Calculated properties

Formula	Symmetry	Case	Method	Zero-frequency IPA refractive index n(0)	Zero-frequency birefringence at the independent-particle level
sodium bisulfide (NaHS)	#11	gap: HSE06, wavelength: 589, thickness: 500	r2SCAN+rVV10 with independent particles and HSE06's gap, at long wavelengths	1.82	0.025
lithium aluminum sulfate (LiAl(SO4)2)	#81	gap: HSE06, wavelength: 589, thickness: 500	r2SCAN with independent particles and HSE06's gap, at long wavelengths	1.47	0.010
Ga2S2Se	#44	gap: HSE06, wavelength: 589, thickness: 500	r2SCAN+rVV10 with independent particles and HSE06's gap, at long wavelengths	2.46	0.101
lithium manganese fluoride LiMnF4	#14	gap: HSE06, wavelength: 589, thickness: 500	r2SCAN+U with independent particles and HSE06's gap, at long wavelengths	1.56	0.070